## SnCoY (P-62m)
DFT (r2SCAN) results
net magnetic moment: 0.00 μB per atom